First-principles data

Calculations on the molecular O2 interstitial defect in amorphous InGaO (In/Ga = 1/5) (charge 0, as a triplet O2 molecule, with O bonded to In at 2.55 Å, and O bonded to no metal) with r2SCAN (remark: a learned potential made the glass) yield a bond distance R_O–O of 1.213 Å, a highest harmonic vibrational frequency of the defect atoms (host fixed) of 1496 cm-1 and an average Bader charge of those O atoms of -0.08 e.
With r2SCAN, we obtain for self-trapped holes (a peroxide at charge +2) in amorphous Ga-Zn oxide (Ga:Zn = 2:1) (charge +2, as a peroxide ion, with O bonded to Ga at 1.89 Å, Zn at 2.02 Å, Zn at 2.39 Å, and O bonded to Zn at 2.04 Å, Zn at 2.07 Å) (remark: a learned potential made the glass; the holes would rather be in the valence band) a bond distance R_O–O of 1.494 Å, a highest harmonic vibrational frequency of the defect atoms (host fixed) of 873 cm-1 and an average Bader charge of those O atoms of -0.71 e.